DFT results

We ran TASK on LiTlCl4 (space group C2/m) and found that its effective mass of electrons is 0.80 m_e.

We ran DFT-PBEsol on Y5BiSc2O12 (space group P1) and found that its effective mass of electrons is 1.65 m_e.

We ran DFT (LDA) on Pb6STe5 (space group P-3m1) (remark: doubtful) and found that its effective mass of electrons is 0.13 m_e.

We ran WC on ordered MgSe0.8Te0.2 (space group I-4m2) and found that its effective mass of electrons is 0.19 m_e.

We ran TASK on a sheet of Mg2BrI3 (space group Pm) (1 layer) and found that its effective mass of electrons is 0.42 m_e.

We ran r²SCAN+rVV10 on CoSeBr (space group C2/m) (remark: doubtful) and found that its effective mass of electrons is 0.58 m_e.

When a free-standing 2D crystal of TeAsCl (space group P3m1) (2 layers thick) is calculated with rVV10, the effective mass of electrons is 0.27 m_e.

When CsK5S6 (space group Amm2) is calculated with TPSS, the effective mass of electrons is 0.53 m_e.

We ran DFT (r2SCAN) on Pb4SnSe2Te3 (space group Cm) (remark: doubtful) and found that its effective mass of electrons is 0.16 m_e.

When RbKAuAs (space group Ama2) is calculated with DFT-PBEsol, the effective mass of electrons is 0.32 m_e.

We ran HSE06+D3 on a sheet of AgGaP2S6 (space group C2) (2 layers) and found that its effective mass of electrons is 0.40 m_e.

We ran PBEsol+D3(BJ) on InAl3P3As (space group Pm) and found that its effective mass of electrons is 0.39 m_e.

We ran AK13 on Y4N2STe2 (space group C2/m) (remark: doubtful) and found that its effective mass of electrons is 1.20 m_e.

When NiPtO3 (space group R-3) is calculated with r²SCAN+rVV10 (remark: not the ground state), the effective mass of electrons is 2.00 m_e.

When Cs2OsO2F4 (space group C2/m) is calculated with DFT-PBEsol (remark: doubtful), the effective mass of electrons is 3.77 m_e.

We ran r²SCAN+D3(BJ) on a free-standing 2D crystal of W3Mo2S7Se3 (space group Cm) (2 layers thick) and found that its effective mass of electrons is 0.41 m_e.

When SrTiF6 (space group Fm-3m) is calculated with DFT-PBEsol (remark: doubtful), the effective mass of electrons is 4.87 m_e.

When ordered AuBr0.5I0.5 (space group P42cm) is calculated with HSE06+D3(BJ), the effective mass of electrons is 0.46 m_e.

We ran PBEsol+D3(BJ) on Na2Te2AsPO10 (space group P1) and found that its effective mass of electrons is 1.48 m_e.

When Na2Li2TaNb3Te8 (space group Cm) is calculated with DFT (r2SCAN) (remark: doubtful), the effective mass of electrons is 0.53 m_e.

When Sr8N4O (space group F-43m) is calculated with mBEEF, the effective mass of electrons is 0.81 m_e.

We ran DFT-PBEsol on CsLiCd3O4 (space group Cm) and found that its effective mass of electrons is 0.23 m_e.

When a free-standing 2D crystal of In6TeS2Se3 (space group Cm) (layer count 1) is calculated with r²SCAN+D3(BJ), the effective mass of electrons is 0.22 m_e.

We ran DFT (r2SCAN) on In2Al2GaAs4Sb (space group Imm2) and found that its effective mass of electrons is 0.07 m_e.